Computed values

Compound; System; Functional; Remark; Areal density of contacts between hafnium in the film and tungsten in the electrode [per nm²]; Minimum distance between Hf in the film and W in the electrode [Å]; Interatomic distance averaged over Hf(film)···W(electrode) contacts [Å]
a shorted capacitor of polar (Pca21) Hf0.5Zr0.5O2 (001) between W(110) electrodes; 8 cation planes thick, ordered alloy, bcc W strained to fit the film, abrupt single-domain model, polarization counted from cubic fluorite, with 1/6 O removed for each outermost cation at its top interface, polarized away from the top interface, at the interface that the polarization points toward; r²SCAN+rVV10; not checked against measurements; 15.1; 2.84; 3.30
polar Pca2_1 Hf₀.₅Zr₀.₅O₂(001) slab between the W faces of two WN(0001) electrodes shorted together; 8 cation planes thick, ordered alloy, NiAs-type WN strained to fit the film, abrupt single-domain model, polarization counted from cubic fluorite, at the interface that the polarization points toward; r²SCAN+rVV10; "not checked against measurements; the electrode is strained by up to 7.2%"; 18.9; 2.92; 3.44